DFT results

crystal; space group; theory; result
SnZr₂H; I4/mcm, No. 140; r²SCAN; phonon-limited resistivity at 300 K 43.0 μΩ cm
Tl2TiO3; P-1; r2SCAN+rVV10; net magnetic moment 0.00 μB/atom